Simulation summary

HSE06 gives zinc-blende ruthenium carbide a calculated minimum direct band gap of 1.78 eV, a density of 8.23 g cm⁻³ and a formation energy with respect to competing phases of 373 meV atom⁻¹.